DFT results

| compound | space group | case | functional | remark | result |
|---|---|---|---|---|---|
| Ag2CdSnSe2S2 | C2 | - | r2SCAN+rVV10 | - | V/N 25.8 Å^3/atom |
| Ba2NiNbO6 | R-3m | - | r2SCAN+U | the magnetic order is undecided | maximum atomic magnetic moment μ_max 1.57 μB; magnetization 0.09 T; absolute value of the spin polarization at E_F 100 %; energy by which FM order is favored over the best competing order 0.0 meV per magnetic atom |
| K3Au2In5 | Ibam | (011) surface | r2SCAN | - | γ_surf 0.37 J/m² |
| Ti4VC2N3 | C2/m | - | r2SCAN | - | net magnetization 0.00 Bohr magnetons per atom |
| GdFe15InSi15O48 | P1 | - | r2SCAN+U | - | heat of formation -2.49 eV atom⁻¹ |
| Ge6SiTe7 | R-3 | - | r2SCAN+rVV10 | - | D_calc 5.72 g/cm^3; decomposition energy (negative if stable) 23 meV/atom; atomisation energy per atom 3.37 eV atom⁻¹; DOS at E_F 0.05 per eV per atom |
| Ga3AsTe2Se | Pmm2 | - | r2SCAN+rVV10 | - | heat of formation -0.45 eV atom⁻¹ |
| Th7Zr3O20 | P-1 | - | HSE06 | - | theoretical minimum direct energy gap 5.88 eV |